Task: estimate the HSE12s result for V(Al) (q = 0) in orthorhombic AlNb8 (space group Fmmm, orthorhombic) (36-atom host supercell).
Answer: DOS within ~0.4 eV of EF 0.936 states/eV per atom

Q: What does DFT-PBEsol give for V(Sc) (q = 0) (site 2 of 2) in rhombohedral GaSc2Y2N5 (space group R3m, rhombohedral) (vs. pure elements, 30 atoms/cell)?
A: The E_f is 9.8 eV.

Task: estimate the DFT-HSE06 result for the (110) surface of BaCa3Se4 (space group P4/mmm) (9.2 Å film).
Answer: calculated VBM–CBM gap 3.0 eV

Q: What does DFT-PBEsol give for Al(Ge) (site 2 of 4) in rhombohedral Sn3Ge4 (space group R-3m, rhombohedral) (substituted fraction x = 1/24) (remark: doubtful: it relaxed to a cell whose proportions differ from the given one's by over 8%)?
A: The DOS within ~0.4 eV of EF is 0.132 states/eV per atom.

Task: estimate the r2SCAN+D3(BJ)-ATM result for Ru(Mo) in orthorhombic MoP2 (molybdenum diphosphide) (space group Cmc2_1, orthorhombic) (substituted fraction x = 1/12).
Answer: DOS within ~0.4 eV of EF 0.168 states/eV per atom

Q: What does DFT-r2SCAN give for Ca3Ni4Cu4 (space group I-42m)?
A: The DOS within ~0.4 eV of EF is 0.646 states/eV per atom.

Task: estimate the DFT-HSE06 result for monoclinic Ga4Al2NP3As2 (space group Pm, monoclinic).
Answer: calculated VBM–CBM gap 0.3 eV

Q: What does rVV10 give for an atomically thin sheet of rhombohedral CdSrAsI (space group R-3m, rhombohedral) (1 monolayer)?
A: The harmonic mean of the directional hole effective masses is 0.214 mₑ.

Task: estimate the DFT-PBEsol result for V(Co) (q = 0) in ThCr2Si2-type Co2SrSi2 (vs. pure elements, 25 atoms/cell).
Answer: E_f 1.5 eV

Task: estimate the PET-OMat-S (machine-learned potential) result for In(Zr) (q = 0) (14-fold site) in hexagonal In2MnZr6 (space group P-62m, hexagonal) (vs. pure elements, 27 atoms/cell).
Answer: E_f 0.2 eV

Task: estimate the SOGGA result for monoclinic AuCuCaSiSe4 (space group C2, monoclinic).
Answer: average volume per atom 22 Å^3/atom

Task: estimate the TPSS result for InGaAl4N2P4 (space group Cm).
Answer: conduction-band effective mass 0.17 mₑ